Calculations on the reaction Fe(CO)5 → Fe(CO)4* + CO (neutral ligand's displacement) on β-Si3N4(0001) terminated with 6.0 NH2 and 6.0 NH groups per nm² (1.50 nm² slab cell) with r2SCAN+rVV10 yield a length of the new Fe-N bond in the product of 2.10 Å.